First-principles data

formula	case	method	remark	result
amorphous Al2O3 with 7.2 OH/nm²	reaction O-H* + GaCl3 → O-GaCl2* + HCl, 1.11 nm² supercell	r²SCAN+rVV10	one patch of a glass that a learned potential made; other bonds change too; the saddle covers only part of the step; the slab has a lower form	Bader partial charge on the reacting O atom in the transition-state structure -1.48 e; Bader partial charge on the reacting H atom in the transition-state structure 0.61 e; Bader partial charge on the reacting Ga atom in the transition-state structure 1.77 e; Bader partial charge on the reacting Cl atom in the transition-state structure -0.73 e
hydroxylated α-cristobalite SiO2(101) with 4.9 single silanols per nm²	reaction Mg-O-H* + Hf(NMe2)4 → Mg-O-Hf(NMe2)3* + HNMe2 (next cycle's ligand exchange; following O-H* + MgCp2 → O-Mg(C5H5)* + CpH and then O-Mg(C5H5)* + H2O → O-Mg(OH)* + CpH; the grafted Mg is bonded to two O and one OH of the surface), 1.63 nm² surface cell	r²SCAN+rVV10	the reference surface relaxed to a lower form	q_Bader of the reacting O atom at the TS -1.42 e; q_Bader of the reacting H atom at the TS 0.57 e; q_Bader of the reacting Hf atom at the TS 2.48 e; q_Bader of the reacting N atom at the TS -1.25 e
hydroxylated (-111) facet of monoclinic HfO2 carrying 2.3 terminal OH per nm², 2.3 bridging OH per nm² and 2.3 H2O per nm²	etch step *Hf + *OH + HF(g) + NH3(g) → *Hf-F + H2O(g) + NH3(g) (HF turning OH into H2O, with NH3 as the proton's relay), 1.31 nm² surface cell	r²SCAN+rVV10	the saddle covers only a later part of the step	net Bader charge on the reacting O atom at the saddle point -1.28 e; net Bader charge on the reacting F atom at the saddle point -0.78 e; net Bader charge on the reacting N atom at the saddle point -1.15 e